At the rev-vdW-DF2 level, atomic fluorine adsorbed on the aluminum-terminated (100) surface of RuAl (9.8 F/nm² adlayer (7 per cell), weakest-bound atom in its most stable position, in the presence of the other adatoms) shows a vibrational frequency of F in the fixed host (lowest of three modes) of 137 cm⁻¹, a vibrational frequency of F in the fixed host (middle of three modes) of 208 cm⁻¹ and a vibrational frequency of F in the fixed host (highest of three modes) of 400 cm⁻¹. At the rev-vdW-DF2 level, F* on Mo(100) (10.1 F/nm² adlayer (8 per cell), weakest-bound atom in its most stable position, in the presence of the other adatoms) shows a vibrational frequency of F in the fixed host (lowest of three modes) of 163 cm⁻¹, a vibrational frequency of F in the fixed host (middle of three modes) of 235 cm⁻¹ and a vibrational frequency of F in the fixed host (highest of three modes) of 371 cm⁻¹. At the rev-vdW-DF2 level, interstitial fluorine just below the silicon-terminated (111) surface of NiSi2 (F coverage 5.9 atoms/nm² (3 per cell), most weakly bound atom at its most stable subsurface site within 2.58 Å of the surface, the rest staying adsorbed) shows a vibrational frequency of F in the fixed host (lowest of three modes) of 123 cm⁻¹, a vibrational frequency of F in the fixed host (middle of three modes) of 291 cm⁻¹ and a vibrational frequency of F in the fixed host (highest of three modes) of 416 cm⁻¹. According to rev-vdW-DF2, interstitial F in the Ru(10-11) subsurface (1.5 × 10¹⁴ F atoms/cm², most stable position down to a depth of 2.15 Å) has a vibrational frequency of F in the fixed host (lowest of three modes) of 267 cm⁻¹, a vibrational frequency of F in the fixed host (middle of three modes) of 518 cm⁻¹ and a vibrational frequency of F in the fixed host (highest of three modes) of 586 cm⁻¹. At the rev-vdW-DF2 level, the transition state for F diffusion into Al-terminated NiAl(100) (Γ_F = 4.5 nm⁻² (3 atoms per cell), only the most weakly bound adatom displaced, between the most stable site 0–2.15 Å deep and the most stable site 2.15–4.3 Å deep) shows a vibrational frequency of F in the fixed host (lower of two modes across the path) of 328 cm⁻¹ and a vibrational frequency of F in the fixed host (higher of two modes across the path) of 421 cm⁻¹. According to rev-vdW-DF2, subsurface interstitial F under the Si-terminated C49-TiSi2(021) surface (axes a < c < b, 1.2 F atoms/nm², most stable site 2.37 to 4.73 Å deep) (remark: the real surface would probably be partly covered by its own adatoms; metastable, as a structure with a displaced host atom lies lower) has a vibrational frequency of F in the fixed host (lowest of three modes) of 220 cm⁻¹, a vibrational frequency of F in the fixed host (middle of three modes) of 307 cm⁻¹ and a vibrational frequency of F in the fixed host (highest of three modes) of 537 cm⁻¹.